Task: estimate the HSE result for GeRuS (Pmn21).
Answer: minimum vertical separation between the two lowest conduction bands near the CBM (HSE06, up to 5 eV) 0.46 eV

Q: What does HSE give for As2Be3Se2Si (P-4m2, #115)?
A: The minimum vertical separation between the two lowest conduction bands near the CBM (HSE06, up to 5 eV) is 0.44 eV.

Task: estimate the HSE result for CsGaS2-mC16 (C2/c).
Answer: minimum vertical separation between the two lowest conduction bands near the CBM (HSE06, up to 5 eV) 0.32 eV and limited electron m*_DOS (HSE06) 0.33 m0

Q: What does HSE give for GaGeSe (R-3m, #166)?
A: The minimum vertical separation between the two lowest conduction bands near the CBM (HSE06, up to 5 eV) is 1.02 eV and the average in-plane electron effective mass (HSE06) is 0.13 m0.

Q: What does HSE give for CuGeN4PZn (I-4, #82)?
A: The minimum vertical separation between the two lowest conduction bands near the CBM (HSE06, up to 5 eV) is 0.56 eV.

Q: What does HSE give for As8Se3Si6 (P3m1, #156)?
A: The minimum vertical separation between the two lowest conduction bands near the CBM (HSE06, up to 5 eV) is 0.46 eV and the limited electron m*_DOS (HSE06) is 0.41 m0.

Q: What does HSE give for InAs7Se12 (Pmc21) (carriers: electrons)?
A: The minimum vertical separation between the two lowest conduction bands near the CBM (HSE06, up to 5 eV) is 0.00 eV and the limited electron m*_DOS (HSE06) is 0.92 m0.

Q: What does HSE give for BeGeAs2 (I-42d)?
A: The minimum vertical separation between the two lowest conduction bands near the CBM (HSE06, up to 5 eV) is 0.00 eV.